Computed values

SnBS3 (P21/c)
functional: r²SCAN+rVV10
m*_DOS,h: 4.8 m_0
valence-band effective DOS at 300 K: 2.6e+20 per cm³
energy separation between the two highest valence bands: 0.00 eV

InCl (indium monochloride) (#63)
functional: r²SCAN+rVV10
m*_DOS,h: 0.72 m_0
valence-band effective DOS at 300 K: 1.5e+19 per cm³
energy separation between the two highest valence bands: 1.95 eV